Calculated properties

the reaction Al(C2H5)2Cl* → Al(C2H5)2* + Cl* on Al-terminated θ-CuAl2(001); optB88-vdW//rev-vdW-DF2 (remark: the same calculation in rev-vdW-DF2 missed its lab check; the top lies below the separated reactants or products); activation barrier from the adsorbed reactant 0.31 eV; energy of the transition state relative to the gas-phase reactant -1.27 eV
amorphous Si2N2O, reaction Si-N + HBr → Si-Br + H-N of one molecule with one Si-N bond, mean over 3 typical bonds; rev-vdW-DF2 on r2SCAN+rVV10 geometries (remark: the same calculation in r2SCAN+rVV10 missed its lab check on reaction energies; a learned potential made the glass; many such bonds gave no path; at some sites the attacked bond doesn't fully break); reaction energy (from the free gas and the empty glass, negative if favourable) 1.86 eV
BaAg<sub>5</sub> (P6/mmm); r2SCAN; lattice constant a 5.859 Å; lattice constant c 4.580 Å [measured: a = 5.71, c = 4.64 Å (D2d)]
reduced-density amorphous InGaZnO<sub>4</sub> (ρ = 5.53 g cm⁻³), O atom (bonded to 2 In and 2 Zn; 3.85 Å from the defect) at interstitial H (charge -1; as a hydroxyl; nearest metals Zn at 2.5 Å, Zn at 2.5 Å, In at 2.6 Å, Ga at 2.7 Å and Ga at 2.9 Å); LAK on r2SCAN geometries (remark: such values missed their lab check; a learned potential made the glass; metals trap two of the electrons, and in HSE06 such forms are almost never as stable as charge +1); quadrupole coupling C_Q of ¹⁷O -1.88 MHz
gaseous IrO2, name: iridium dioxide; CCSD(T)//ωB97X-D3(BJ) (remark: not checked against measurements); vertical ionization energy 10.59 eV; adiabatic ionization energy 10.35 eV; vertical electron affinity 3.48 eV; adiabatic electron affinity 3.59 eV; anion vertical detachment energy 3.57 eV
bare TiN(100), O atom (bonded to C, and to Ti of the surface) of intact adsorbed MeCHO, coverage 0.86 per nm²; r2SCAN+rVV10; bond length O-C 1.43 Å; bond length O-Ti (to the surface) 1.83 Å; height above the adsorbate-free surface's top heavy atom 1.9 Å
TiAlN<sub>2</sub> (I4<sub>1</sub>/amd), O<sub>i</sub> diffusion, at rest O takes a site of N and pushes that atom out, in the slowest direction, along [001]; PBEsol + harmonic transition-state theory on rescaled r2SCAN geometries and vibrations (remark: not checked against measurements; most of the impurity would be trapped at vacancies, so a measured diffusivity would be lower); log10 of the diffusivity in m²/s (100 °C) -40.2; log10 of the diffusivity in m²/s (400 °C) -25.4; log10 of the diffusivity in m²/s (800 °C) -18.5; activation energy of diffusion (Arrhenius slope at 400 °C) 2.46 eV; log10 of the diffusion prefactor D0 in m²/s (400 °C) -6.9
gas-phase reaction Si(OH)(OtBu)3 → Si(OtBu)3 + OH; a collision-limit estimate on r2SCAN-D4//PBE0-D3(BJ) (remark: not checked against measurements); log10 of an upper bound on the high-pressure rate constant in s⁻¹ (200 °C) -42.0; log10 of an upper bound on the high-pressure rate constant in s⁻¹ (300 °C) -31.5; log10 of an upper bound on the high-pressure rate constant in s⁻¹ (400 °C) -24.1
β-ZrF4(100), reaction Zr* + 4 F* + 3 HCl(g) → Zr vacancy + ZrFCl3(g) + 3 HF(g) at a top Zr atom (originally bonded to 6 F), 1.54 nm² cell; r2SCAN+rVV10 (remark: this method missed its lab check on which materials etch); overall reaction energy per atom removed 4.04 eV
gaseous SeO2F2, name: difluorodioxoselenium; ωB97M-V without VV10//ωB97X-D3(BJ) (remark: not checked against measurements); mean static electronic polarizability 5.29 Å³
β-Si<sub>3</sub>N<sub>4</sub>(0001) with 6.0 × 10¹⁴ cm⁻² OH and 6.0 × 10¹⁴ cm⁻² NH, reaction O-H* + Hf(NMe2)4 → O-Hf(NMe2)3* + HNMe2 (Hf(NMe2)4 = tetrakis(dimethylamido)hafnium), 1.50 nm² cell; optB88-vdW//r2SCAN+rVV10 (remark: not checked against measurements; the slab has a lower form); reaction energy (from the separated reactants to the adsorbed products) -2.01 eV; reaction energy (from the separated reactants to the separated products) -1.69 eV; desorption energy of the gaseous product 0.32 eV
phosphorus at the Σ5 [001](210) symmetrical tilt grain boundary in fcc iridium, substituting for Ir, 3.03 solute atoms per nm²; r2SCAN + Landauer transport (remark: this method missed its lab check on pure metals' clean boundaries; may not be converged); specific resistance added to the clean boundary's 0.257 fΩ m²; specific resistance 0.713 fΩ m²; mean electron reflection probability 59.3 %; Landauer conductance per area 0.8324 ×10¹⁵ S/m²
amorphous Ga<sub>2</sub>O<sub>3</sub>, Ga atom (bonded to 6 O at 1.93 to 2.24 Å), defect-free, quenched sample 2; LAK on r2SCAN geometries (remark: such values missed their lab check; a learned potential made the glass); quadrupole coupling C_Q of ⁷¹Ga -10.2 MHz
clean (110) surface of Mo, reaction OMe* → O* + CH3* (ligand's decomposition on a metal; following MeOH → OMe* + H), 1.12 nm² cell; rev-vdW-DF2//r2SCAN+rVV10 (remark: not checked against measurements); reaction energy -1.41 eV
hydroxylated α-cristobalite SiO<sub>2</sub>(101) (single silanols, 4.9 OH/nm²), C atom (in C2H4O; bonded to 3 H and C) of reacted MeCHO (turned into C2H5O2 (with OH from the slab, on Si)), coverage 0.61 per nm²; HSE06 ΔSCF on r2SCAN+rVV10 geometries (remark: not checked against measurements; other products may be lower); core-level C 1s binding-energy shift (relative to C bonded to 3 H and C in gaseous MeCHO) -0.89 eV
gas-phase ion-pair formation e⁻ + SiH3(NHtBu) → SiH3⁻ + NHtBu⁺ (rearranged) + e⁻; ωB97M-V//ωB97X-D3(BJ) (remark: not checked against measurements); thermochemical threshold energy at 0 K 7.62 eV
N on O's site in amorphous In-Ga-Zn oxide (In:Ga:Zn = 3:1:2), at an O site originally bonded to Zn at 1.93 Å, Zn at 1.94 Å, In at 2.05 Å, Fermi level at the conduction band minimum, against ½N2 and ½O2; HSE06 (relaxed in HSE06) (remark: a learned potential made the glass; not checked against measurements, and a related check on crystals missed; one site in one model); formation energy (charge +1) 5.46 eV; formation energy (charge 0) 4.60 eV; formation energy (charge -1) 4.25 eV
[Zn(NO<sub>3</sub>)(OH)(H<sub>2</sub>O)<sub>3</sub>](aq), distorted octahedral, singlet, ligand bound by 2 O; ligand, in any protonation state: nitrate; B3LYP-D4/C-PCM with no outer waters; highest harmonic wavenumber 3831 cm-1
antipolar o-Hf<sub>0.5</sub>Zr<sub>0.5</sub>O<sub>2</sub> (Pbca), clamped to the polar phase's (001) plane at 0% biaxial strain, in its own lowest orientation, one quasi-random Hf16Zr16O64 cell; HSE06 on r2SCAN+rVV10 geometries (remark: not checked against measurements); calculated band gap 5.68 eV
regular network O atom close to the interface in model 2 of amorphous SiO<sub>2</sub> on amorphous InGaZnO<sub>4</sub>, 5.7 Å into the amorphous SiO2 from interface 1, total charge +1, reaction: O-H → H on another O, sought towards the channel's middle; HSE06 (remark: one path at one site in one model; may include a change elsewhere in the stack; not checked against measurements); forward barrier 1.03 eV; reverse barrier 1.20 eV; reaction energy (final less initial state) -0.17 eV
an isolated pair of neutral V and Bi atoms, lowest electronic state found, spin-unrestricted; scalar-relativistic r2SCAN; net number of unpaired spins (1.4 Å apart) 4; net number of unpaired spins (1.5 Å apart) 4; net number of unpaired spins (1.6 Å apart) 4; net number of unpaired spins (1.8 Å apart) 4
an extra Rh atom in amorphous Pd80Si20, relaxed from the largest voids, mean over sites; PBEsol on r2SCAN geometries (remark: the same calculation in r2SCAN missed its lab check; a learned potential made the glass; single hops understate the barrier to diffusion); barrier of the easiest single hop 0.97 eV
otherwise hydrogen-covered GaN (0001) face with a single Al atom incorporated at the closest equivalent outermost-layer site not directly bonded to the reaction center, reaction NH3(g) + CH3* → NH2* + CH4(g) (exchange with a surface group; the molecule's H atom bonds to the surface group's C atom, and the rest of the molecule stays on the surface) at a surface Ga atom, H on three top atoms in four, a neighbouring Ga bears H, 1.05 nm² cell; ωB97M-V//r2SCAN+rVV10 (remark: not checked against measurements); adsorption energy before reaction (negative if bound) -2.03 eV; reaction energy (from the separated reactants to the separated products) -0.77 eV; reaction energy (from the separated reactants to the adsorbed products, before desorption) -0.68 eV
SiH<sub>2</sub>N(CH<sub>3</sub>)<sub>2</sub>(ads) → SiHN(CH<sub>3</sub>)<sub>2</sub>(ads) + H(ads) on Si-terminated tetragonal MoSi<sub>2</sub>(112); harmonic transition-state theory on optB88-vdW//rev-vdW-DF2 (remark: the same calculation in rev-vdW-DF2 missed its lab check on barriers; the surface itself rearranges); log10 of the backward rate constant in s⁻¹ (300 °C, per site at unit coverages) 6.6